Computed values

transition-state theory on r²SCAN+rVV10 with PBEsol's prefactor run on single Mg atom adsorbed at an A-type, square-microfaceted step of Pd(111) (remark: this method missed its lab check on barriers; the slab's magnetism may be an artefact) finished: single-path rate of adatom descent at the step via the hopping mechanism at 25 °C = 1300 s⁻¹, single-path rate of adatom descent at the step via the hopping mechanism at 100 °C = 96000 s⁻¹, single-path rate of adatom descent at the step via the hopping mechanism at 250 °C = 1.3e+07 s⁻¹, single-path rate of adatom descent at the step via the hopping mechanism at 400 °C = 2e+08 s⁻¹
transition-state theory on RPBE with PBEsol's prefactor run on single Zr atom adsorbed at an A-type, square-microfaceted step of Hf(0001) (remark: the same calculation in r2SCAN+rVV10 missed its lab check on barriers; the slab's magnetism may be an artefact; the prefactor is assumed, and may be tenfold off) finished: single-path rate of adatom descent at the step via the hopping mechanism at 25 °C = 1.3e-14 s⁻¹, single-path rate of adatom descent at the step via the hopping mechanism at 100 °C = 2.6e-09 s⁻¹, single-path rate of adatom descent at the step via the hopping mechanism at 250 °C = 0.0029 s⁻¹, single-path rate of adatom descent at the step via the hopping mechanism at 400 °C = 6.5 s⁻¹
transition-state theory on RPBE with r²SCAN+rVV10's prefactor run on single Hf adatom at a close-packed step of Cu(100) (remark: the same calculation in r2SCAN+rVV10 missed its lab check on barriers; the adatom is metastable, as it's lower once it enters or rearranges the surface) finished: single-path rate of adatom descent at the step via the hopping mechanism at 25 °C = 1.5e-09 s⁻¹, single-path rate of adatom descent at the step via the hopping mechanism at 100 °C = 2.8e-05 s⁻¹, single-path rate of adatom descent at the step via the hopping mechanism at 250 °C = 2.1 s⁻¹, single-path rate of adatom descent at the step via the hopping mechanism at 400 °C = 1000 s⁻¹